Calculated properties

Formula; Symmetry; System; Functional; Result
BaCo2Ge2; I4/mmm; -; DFT (r2SCAN); lowest ω_opt(Γ) (< 0 if imaginary) 101.7 cm-1
Ba2HgO2Cl2; C2/m, No. 12; -; DFT (r2SCAN); "lowest ω_opt(Γ) (< 0 if imaginary) 71.40 cm-1; mean electronic dielectric constant ε_∞ 3.373; orientationally averaged refractive index in the long-wavelength limit 1.837"
Au2ZnGeTe4; I-4; -; PET-OMat-S (machine-learned potential); lowest ω_opt(Γ) (< 0 if imaginary) 19.90 cm-1
Sr2SnO4; Cmce, No. 64; -3% biaxial strain in the (100) plane; DFT (r2SCAN); lowest ω_opt(Γ) (< 0 if imaginary) -47.20 cm-1